ordered Al0.5In0.5P (Cm)
functional: r²SCAN
density: 3.687 g/cm³
mean distance to the nearest neighbour: 2.414 Å
lattice constant a: 14.89 Å
lattice constant b: 4.007 Å
lattice constant c: 6.947 Å
β of the conventional cell: 117.7 °